DFT results

r2SCAN meta-GGA predicts that ordered GaAs0.5Sb0.5 (space group R3m, rhombohedral) (uniaxially strained by +4.5% along [0001], zero transverse strain) has a mean distance to the nearest neighbour of 2.568 Å, a shortest distance from Sb to its first shell of neighbours of 2.623 Å and a longest distance from Sb to its first shell of neighbours of 2.750 Å.

DFT (PBE) gives AlInGa4N6 (space group Cm, monoclinic) ([100], [010] shear strain component = +2.25%) a mean distance to the nearest neighbour of 1.953 Å, a shortest distance from Al to its first shell of neighbours of 1.900 Å and a longest distance from Al to its first shell of neighbours of 1.937 Å.

DFT (PBE) predicts that IrRh2 (space group P-3m1, trigonal) (under biaxial strain of -2.4% in the (0001) plane, other dimensions fixed) has a mean distance to the nearest neighbour of 2.654 Å, a shortest distance from Ir to its first shell of neighbours of 2.654 Å and a longest distance from Ir to its first shell of neighbours of 2.697 Å.

DFT (PBE) predicts that trigonal Te (uniaxially strained by +3.6% along [0001], zero transverse strain) has a mean distance to the nearest neighbour of 2.896 Å, a shortest distance from Te to its first shell of neighbours of 2.896 Å and a longest distance from Te to its first shell of neighbours of 2.896 Å.

DFT (PBE) gives an isolated sheet of CaSn3O4 (in the unit cell of PbSn3O4) a mean distance to the nearest neighbour of 2.193 Å, a height between the outermost atoms of 2.294 Å and a mean distance from the Ca site to its 4 nearest neighbours of 2.222 Å.

DFT (PBE) predicts that YGaAl2N4 (space group P3m1, trigonal) (uniaxially strained by -3% along [0001], zero transverse strain) has a mean distance to the nearest neighbour of 1.934 Å, a shortest distance from Y to its first shell of neighbours of 2.110 Å and a longest distance from Y to its first shell of neighbours of 2.305 Å.

DFT (PBEsol) predicts that GePbCSn (space group P3m1) (+3% biaxial strain in the (0001) plane, other dimensions held) has a mean distance to the nearest neighbour of 2.371 Å, a shortest distance from Ge to its first shell of neighbours of 2.609 Å and a longest distance from Ge to its first shell of neighbours of 2.771 Å.

DFT (PBE) predicts that zircon-type HfSiO4 ([100], [001] shear strain component = +2.25%) has a mean distance to the nearest neighbour of 1.718 Å, a shortest distance from Si to its first shell of neighbours of 1.633 Å and a longest distance from Si to its first shell of neighbours of 1.643 Å.